formula; symmetry; system; method; density-of-states mass of the holes by G0W0 [mₑ]
trigonal palladium thiophosphate; P-3m1, No. 164; start: r²SCAN, carriers: holes; G0W0@r2SCAN, with spin-orbit coupling where it matters, at 300 K; 3.06
CaC2-type barium dioxide; -; start: r²SCAN, carriers: holes; G0W0@r2SCAN, with spin-orbit coupling where it matters, at 300 K; 3.87
Zn2Si2SbAs3; C2; start: r²SCAN, carriers: holes; G0W0@r2SCAN, with spin-orbit coupling where it matters, at 300 K; 0.33